Computed values

* C15 LaPt2 (Fd-3m): DFT (PBEsol) logarithmic average phonon frequency ω_log with spin-orbit coupling 10.6 meV, λ⟨ω²⟩ with SOC 31 meV²
* Th2Pb (#140): DFT (PBEsol) logarithmic average phonon frequency ω_log with spin-orbit coupling 8.5 meV, λ⟨ω²⟩ with SOC 30 meV²